Simulation summary

At the r2SCAN with spin–orbit coupling level, electrons in NaBa3BiO6 (space group R-3c) shows a highest power factor over relaxation time (300 K) of 2.9 ×10¹⁰ W/(m K² s), a highest power factor over relaxation time (600 K) of 7.5 ×10¹⁰ W/(m K² s) and a highest power factor over relaxation time (900 K) of 12 ×10¹⁰ W/(m K² s).

At the HSE06 with spin–orbit coupling level, electrons in Mg2SnSiN4 (space group I-42m) shows a highest power factor over relaxation time (300 K) of 2.1 ×10¹⁰ W/(m K² s), a highest power factor over relaxation time (600 K) of 5.8 ×10¹⁰ W/(m K² s) and a highest power factor over relaxation time (900 K) of 10 ×10¹⁰ W/(m K² s).

At the HSE06 with spin–orbit coupling level, holes in CdC2O4 (space group P21/c) shows a highest power factor over relaxation time (300 K) of 26 ×10¹⁰ W/(m K² s), a highest power factor over relaxation time (600 K) of 45 ×10¹⁰ W/(m K² s) and a highest power factor over relaxation time (900 K) of 55 ×10¹⁰ W/(m K² s).

At the r2SCAN with spin–orbit coupling level, holes in MgTiN2 (space group R-3m) (remark: The undoped crystal's own electrons and holes change the coefficient by 10 μV/K or more up to 10¹⁸ per cm³ at 600 K and up to 10¹⁹ at 900 K, and the second set's often at heavier doping and lower temperature too. Those values hang on the gap, and on giving electrons and holes the same relaxation time. r2SCAN usually makes a gap too narrow. HSE06 gives these bands a gap of 1.27 eV) shows a highest power factor over relaxation time (with a coefficient of at least 100 microvolt per K, 300 K) of 8.5 ×10¹⁰ W/(m K² s).